Simulation summary

At the LDA level, perovskite CaTiO3 with 1 Ta for Ti and 1 N for O in 8 formula units (lowest arrangement found, stress-free, space group P1, pseudocubic axes a ≤ b ≤ c, single domain at 0 K and fixed strain) (remark: the same calculation in r2SCAN+rVV10 missed its lab check; functionals disagree on how polar it is; the cell is polar, so this may be a frozen ferroelectric's response; r2SCAN+rVV10 overestimates undoped CaTiO3's permittivity) shows a minimum eigenvalue of the total (electronic + ionic) dielectric tensor of 141, a middle eigenvalue of the static dielectric tensor of 228 and a largest principal static dielectric constant of 550.